First-principles data

Calculations on La2Pt6Pd2P (#8) with DFT-PBEsol yield a density of states within about 0.4 eV of the Fermi level of 0.460 states/eV per atom.